Computed values

- Y$_8$Ru (space group #189), V$_{Y}^{0}$ center (14-fold site), supercell of 27 atoms: DFT (r2SCAN) maximum atomic displacement in the host lattice 0.637 Å
- Sr$_4$PbO$_5$ (space group #79), Cu$_{i}^{0}$ center, supercell of 30 atoms: hybrid DFT (HSE06) maximum atomic displacement in the host lattice 1.060 Å
- Rb$_2$PtBr$_2$I$_4$ (space group #139), Rb$_{i}^{0}$ center, supercell of 36 atoms: DFT (r2SCAN) maximum atomic displacement in the host lattice 0.130 Å
- Sc5Ni2Bi (space group I4/mcm), neutral Sc interstitial, 32-atom cell: DFT (r2SCAN) maximum atomic displacement in the host lattice 0.547 Å
- SrPd$_2$Zn (space group #12), Zn$_{i}^{0}$ center, supercell of 36 atoms: DFT (r2SCAN) maximum atomic displacement in the host lattice 1.116 Å
- SrNiSi (space group #129), Ni$_{i}^{0}$ center, supercell of 24 atoms: DFT (r2SCAN) maximum atomic displacement in the host lattice 0.049 Å
- Hf$_4$Zr$_4$CN$_7$ (space group #8), O$_{i}^{0}$ center, supercell of 48 atoms: DFT (r2SCAN) maximum atomic displacement in the host lattice 0.306 Å
- AgNiTe$_2$ (space group #166), Ni$_{i}^{0}$ center, supercell of 28 atoms: DFT (r2SCAN) maximum atomic displacement in the host lattice 0.340 Å
- La$_6$IrTe$_2$ (space group #157), La$_{i}^{0}$ center, supercell of 27 atoms: DFT (r2SCAN) maximum atomic displacement in the host lattice 1.059 Å
- Si$_2$C$_3$ (space group #8), V$_{C}^{0}$ center (site 2 of 6), supercell of 50 atoms: DFT (r2SCAN) maximum atomic displacement in the host lattice 0.193 Å
- Na2B2Se7 (space group P-1), neutral Se vacancy (site 2 of 4), 44-atom cell: hybrid DFT (HSE06) maximum atomic displacement in the host lattice 1.157 Å
- CaCuBi (space group Pnma), neutral Bi vacancy, 24-atom cell: DFT (PBEsol) maximum atomic displacement in the host lattice 0.551 Å